Computed values

r2SCAN gives monoclinic Ca2MgSbO6 [P2_1/c, No. 14] a bulk resistivity times mean free path along the axis where the product is largest of 106 ×10⁻¹⁶ Ω m² and a spin polarization P of the electric current of -100 %.
r2SCAN predicts that LiPd2AgH2 [Cmmm] has a bulk resistivity times mean free path along the axis where the product is largest of 18.2 ×10⁻¹⁶ Ω m².